{"formula": "D03 Cu3Al", "case": "Li-for-Al substitution, 1 out of 8", "xc": "GGA-PBEsol", "remark": "doubtful", "ΔE_sub [eV]": 0.57}
{"formula": "ZnSnAsSb(010) slab", "sg": "Cc, monoclinic", "case": "slab thickness = 12.9 Å", "xc": "HSE", "average nearest-neighbour interatomic distance [Å]": 2.558, "geometric slab thickness excluding atomic radii [Å]": 11.33, "minimum atomic pair distance r_min [Å]": 2.446}
{"formula": "Cd4BeSTe4", "sg": "Cm, monoclinic", "xc": "r²SCAN0", "calculated band gap [eV]": 2.21}
{"formula": "PtTe5", "sg": "Cmmm, orthorhombic", "case": "Au-for-Pt substitution, 1 out of 6", "xc": "GGA-PBEsol", "ΔE_sub [eV]": 0.66}
{"formula": "AgTeI", "sg": "C2/m", "case": "(010) surface, 10.5 Å film", "xc": "HSE", "calculated band gap [eV]": 0.00}
{"formula": "BaSr3Sn2Te6", "sg": "P1", "xc": "r²SCAN", "mean atomic volume [A^3/atom]": 38.0}
{"formula": "GaAl4N5", "sg": "Cm", "case": "neutral Ga vacancy, 50-atom cell", "xc": "r²SCAN+D3(BJ)", "net magnetic moment of the simulation cell (spin only) [μ_B]": 3, "maximum local spin moment [μ_B]": 0.545}
{"formula": "ordered TaMo0.5W0.5Ir3Co3", "sg": "Imm2, orthorhombic", "xc": "HSE12", "remark": "doubtful: the cells may be in different spin or electronic states, so their differences needn't come from the stated change", "density of states within about 0.4 eV of the Fermi energy [states/eV per atom]": 0.296}
{"formula": "ZrTiSe2Te2", "sg": "P2/m", "xc": "r²SCAN+D3(BJ)", "density of states within about 0.2 eV of the Fermi energy [states/eV per atom]": 0.227}
{"formula": "ordered K0.5Li0.5NbO3", "sg": "R3, rhombohedral", "xc": "DD-PBE0", "calculated band gap [eV]": 4.30}
{"formula": "Cr2Pd2C(10-11) slab", "sg": "R-3m, rhombohedral", "case": "slab thickness = 9.6 Å", "xc": "HSE", "net magnetic moment μ [μ_B/atom]": 1.21}
{"formula": "V2Ti2O7(010) slab", "sg": "C2/m, monoclinic", "case": "slab thickness = 4.3 Å", "xc": "PET-OMat-S (machine-learned potential)", "surface energy γ [J/m²]": 1.11}